When a surface O atom (bonded to 3 Hf, and to Hf of the adsorbate; 1.2 Å below the adsorbate-free surface's top heavy atom) beside the adsorbed product of the step O-Hf(NMe2)3* + O3 → O-Hf(NMe2)2(NMeCH2-OOOH)* (earlier: Hf(NMe2)4 binds at O-H and loses NMe2 as HNMe2) on hydroxylated monoclinic HfO2(-111), with 2.3 terminal OH and 2.3 bridging OH per nm² (coverage 0.76 per nm²) is calculated with r2SCAN ΔSCF on r2SCAN+rVV10 geometries (remark: its lab check passed, but had no case like this; the product may have lower forms), the O 1s binding energy (referenced to the vacuum level of the adsorbate-free surface, calibrated to one measured line) is 535.01 eV, the O 1s chemical shift referenced to the substrate's own O 1s line is -0.20 eV, the initial-state contribution to the O 1s core-level shift relative to the substrate peak is -0.18 eV and the final-state component of the O 1s CLS (referenced to the substrate line) is -0.02 eV.
When the isolated neutral Ne–Fe diatomic system (lowest electronic state found, positive if the Fe end is positive) is calculated with scalar-relativistic r2SCAN, the net electric dipole at a pair distance of 2.8 Å is -0.61 D.
When the solute Ag on the (0001) surface of Ru (P63/mmc) (unreconstructed, with the B step (close-packed, with a triangular microfacet), on the vicinal (01-19) surface with terraces 10.5 Å wide on average, between A and B steps in turn, one Ag per 8.1 Å of step) is calculated with r2SCAN+rVV10 on rescaled PBEsol geometries (remark: not checked against measurements), the E_terrace − E_step (total energies at the most stable site of each kind, positive if the step is preferred) is 0.27 eV, the shift in step-edge energy per unit length for terrace-to-step transfer of silver is -33 meV/Å, the log₁₀ of the step/terrace Boltzmann population ratio per site at 25 °C (lowest-energy site of each, dilute limit) is 4.5, the log₁₀ of the step/terrace Boltzmann population ratio per site at 200 °C (lowest-energy site of each, dilute limit) is 2.9 and the log₁₀ of the step/terrace Boltzmann population ratio per site at 400 °C (lowest-energy site of each, dilute limit) is 2.0.
We ran r²SCAN on an O atom (bonded to 1 In, 1 Ga and 1 Zn; 3.53 Å from the defect) at an O vacancy (charge 0; the missing O was bonded to 1 In and 2 Zn; nearest metals In at 1.7 Å, Zn at 1.7 Å, Zn at 2.9 Å, Ga at 3.1 Å and Ga at 3.3 Å) in low-density amorphous InGaZnO4 (5.24 g/cm³) (remark: not checked against measurements; a learned potential made the glass; with the core hole its sign may differ) and found that its O 1s BE shift (initial state only) vs. mean O BE of the defect-free film is -0.06 eV and its initial-state O 1s core-level shift (CLS) from the same atom's binding energy in the pristine structure is -0.12 eV.
We ran HISS on interstitial H2 in an amorphous In–Ga–Zn oxide with atomic ratio In:Ga:Zn = 5:1:6 (Fermi level at the conduction band minimum, against H2 gas) (remark: a learned potential made the glass; not checked against measurements) and found that its std. dev. of E_form among sites neighboring voids where H2 does not dissociate (charge 0) is 0.14 eV.
We ran PBE0-D3(BJ) on gaseous SiH(OMe)3 and found that its coordination bond length Si-H, central atom to ligand is 1.477 angstrom, its shortest Si-O bond length (center to ligand) is 1.624 angstrom, its longest Si-O bond length, centre to ligand is 1.636 angstrom, its IAO partial charge of the central Si atom is 1.57 e and its QTAIM charge on the central Si is 3.15 e.
When gaseous FeH2(CO)2 (name: dicarbonyldihydridoiron) is calculated with CCSD(T)//ωB97X-D3(BJ) (remark: not checked against measurements), the vertical ionization energy is 9.02 eV, the adiabatic ionization energy (rearranged cation) is 6.87 eV, the EA (adiabatic) is 1.80 eV and the vertical electron detachment energy of the anion is 2.39 eV.
We ran HSE06 ΔSCF on r2SCAN+rVV10 geometries on a surface N atom (bonded to Si, and to Mo of the adsorbate; accepting an H bond from N; level with the adsorbate-free surface's top heavy atom) beside the adsorbed product of the step N-MoCl4* + N2H4 → N-MoCl3(NHNH2)* + HCl (earlier: MoCl5 binds at N-H and loses Cl as HCl) on NH2/NH-terminated β-Si3N4(0001) with 6.0 NH2 nm⁻² and 6.0 NH nm⁻² (coverage 0.67 per nm²) (remark: its lab check passed, but had no case like this; the product may have lower forms) and found that its N 1s binding energy (referenced to the vacuum level of the adsorbate-free surface, calibrated to one measured line) is 400.64 eV and its N 1s chemical shift referenced to the substrate's own N 1s line is 0.20 eV.
We ran r2SCAN-D4//rev-vdW-DF2 on solid Hf(C12H14NO)2(NMe2)2 (C12H14NO has SMILES CC([O-])=CC(C)=Nc1ccc(C)cc1) (molecular crystal, space group P21/c, 4 formula units per primitive cell) (remark: the same calculation in rev-vdW-DF2 missed its lab check on differences between like compounds) and found that its static-lattice sublimation energy is 149.8 kJ/mol, its heat of sublimation at 298 K (approximated as static energy − 2RT) is 144.9 kJ/mol and its dispersion component (D4) of the static energy of sublimation is 108.0 kJ/mol.
When Sn_C in 4H-SiC (P63mc) (4H polytype, hexagonal (h) C site, charge +1, 1 unpaired electron, no free-carrier scattering, 1e20 defects/cm³, averaged over directions) is calculated with r2SCAN + T-matrix and Boltzmann transport (remark: this method missed its lab check on dopants that give free carriers; the defect's scattering is probably a little low; leaves out scattering by the defect's spin or reorientation; rough, as its electronic state depends on the k-points), the phonon thermal conductivity at 200 K is 177 W/m·K, the phonon thermal conductivity at 400 K is 96.4 W/m·K and the phonon thermal conductivity at 600 K is 71.1 W/m·K.
When Ag_Al in Al3Sc (Pm-3m) is calculated with PBEsol + defect scattering theory (remark: not checked against measurements), the Δρ0/c in the dilute limit is 5.68 μΩ cm per at.%.
When gaseous Hf(nPr)(OMe)3 is calculated with PBE0-D3(BJ), the magnitude of the dipole moment is 1.90 D, the orbital energy of the HOMO is -6.61 eV, the computed HOMO–LUMO gap is 6.27 eV, the zero-point energy (ZPE) is 567.1 kJ/mol, the standard molar entropy at 298 K is 575 J/(mol K) and the calculated harmonic wavenumber of the strongest IR absorption band is 1224 cm-1.
We ran ωB97M-V//r2SCAN+rVV10 with a CCSD(T) cluster correction on the reaction O-Sn(NMe2)3* + H2O → O-Sn(NMe2)2(OH)* + HNMe2 (co-reactant's ligand exchange; following O-H* + Sn(NMe2)4 → O-Sn(NMe2)3* + HNMe2; the grafted Sn is bonded to one O of the surface) on low-cristobalite SiO2(101) with 4.9 single silanol groups per square nanometre (1.63 nm² cell) (remark: not checked against measurements) and found that its precursor-state adsorption energy before reaction (negative = bound) is -0.73 eV, its overall reaction energy, from separated reactants to separated products is 0.01 eV, its reaction energy to the adsorbed product state, referenced to the separated reactants, before desorption is -0.68 eV and its E_des (product) is 0.69 eV.
We ran RPBE-D3//r2SCAN+rVV10 on acetone adsorbed on bare Ge(100), with buckled dimers (p(2×2)) (coverage 0.78 per nm², intact) (remark: the same calculation in r2SCAN+rVV10 missed its lab check) and found that its E_ads (negative for stable adsorption) is -0.42 eV.
When Pb on Si's site in diamond cubic Si (Fd-3m) (with the pure elements as reservoirs) is calculated with rev-vdW-DF2 with HSE06 band edges (remark: not checked against measurements), the formation energy ΔEf with the Fermi level at the center of the bandgap is 1.61 eV and the stable charge state q at midgap EF is 0.00 e.
When the gas-phase reaction AlH2(iPr-amd) → AlH(iPr-amd) + H (iPr-amd: N,N'-diisopropylacetamidinate) is calculated with RPBE//PBE0-D3(BJ) (remark: not checked against measurements), the heat of reaction, ΔH, at 298 K is 334.3 kJ/mol.
We ran r²SCAN on Cu (fcc) sigma-9 (221)[1-10] symmetric tilt boundary containing W (substituting for Cu 3.4 Å from the boundary plane, one solute atom per 0.77 nm²) (remark: this method missed its lab check) and found that its segregation energy relative to a substitutional site in bulk Cu (negative = favorable segregation) is -0.18 eV.
When a vacancy of O next to interstitial H in monoclinic ZrO2 (P21/c) (charge -2, spin 1/2, on the O site with 4 Zr at a mean 2.21 Å, about C1 symmetry, nucleus: O with 4 Zr at 2.10 to 2.31 Å and 1 H at 2.27 Å, 4.05 Å from the atom with the most spin) is calculated with PBEsol on HSE06 geometries (remark: the sign means little, as η is near 1), the ¹⁷O quadrupole coupling constant is -0.83 MHz.
We ran HSE06 on N on O's site next to interstitial H in bixbyite In2O3 (Ia-3) (charge +1, spin 1/2, about C1 symmetry, nucleus: In with 5 O at 2.14 to 2.32 Å and 1 N at 2.15 Å, 2.15 Å from the atom with the most spin) (remark: this charge is never the stable one; the isotropic part lacks core polarization) and found that its smallest-magnitude principal component of the indium-115 hyperfine interaction is -194 MHz, its principal ¹¹⁵In hyperfine coupling constant of intermediate magnitude is -197 MHz and its principal ¹¹⁵In hyperfine coupling constant of largest magnitude is -205 MHz.
When chlorine interstitial defect in amorphous In-Ga-Zn oxide of metal composition In:Ga:Zn = 2:2:1 (at a site where it rests at charge -1 as a chloride ion, with Cl bonded to Ga at 2.48 Å, In at 2.61 Å, In at 2.95 Å, Fermi level at the conduction band minimum, against ½Cl2) is calculated with DD-PBE0 (remark: a learned potential made the glass; not checked against measurements; one site in one model), the formation energy at charge -1 is -0.79 eV.
When the gas-phase reaction GaH3(NCMe) → GaH3 + MeCN (NCMe: acetonitrile) is calculated with a collision-limit estimate on r2SCAN-D4//PBE0-D3(BJ) (remark: not checked against measurements), the upper bound on log10(k∞/s⁻¹) at 200 °C is 9.2, the upper bound on log10(k∞/s⁻¹) at 300 °C is 10.5 and the upper bound on log10(k∞/s⁻¹) at 400 °C is 11.3.
We ran LDA on polar orthorhombic ZrO2 containing Sn on 3.12% of cation sites and uncompensated V_O on 1.56% of O sites (stress-free, one quasi-random Zr31SnO63 cell, single domain, axis 1 the long one and 3 along the polarization as counted from fluorite) (remark: not checked against measurements) and found that its elastic constant C11 is 382 GPa, its elastic constant C22 is 366 GPa, its elastic constant C33 is 357 GPa, its elastic constant C23 is 123 GPa, its elastic constant C13 is 118 GPa and its elastic constant C12 is 152 GPa.
We ran ωB97M-V/SMD//B3LYP-D4 with no outer waters on the uncharged aqueous species [Hf(C3H2O4)(OH)2(H2O)3] (distorted pentagonal bipyramidal, singlet, ligand bound by 2 carboxyl O; ligand, in any protonation state: malonate) and found that its lowest Hf–O(carboxyl) Wiberg bond index is 0.49, its largest Wiberg bond index between Hf and a carboxyl O of the ligand is 0.52, its WBI_min(Hf–OH) is 0.76, its max. WBI(Hf–OH) is 0.86, its smallest Wiberg bond order among the Hf–OH2 bonds is 0.31 and its maximum Hf–OH₂ Wiberg bond index is 0.33.
We ran r²SCAN on Cl on the Al site at the coincidence interface between IrAl(110) and Ta-terminated TaN(0001) in the WC structure (substituting on the most compressed Al site, one solute atom per 1.14 nm², matched at 9:16 surface cells, rotated by 5.9°, TaN strained by -0.4% and -4.2%) (remark: not checked against measurements; an idealized interface, with no sites tried inside the TaN) and found that its energy of the segregated solute minus that of the solute on a substitutional site in bulk IrAl is 0.47 eV.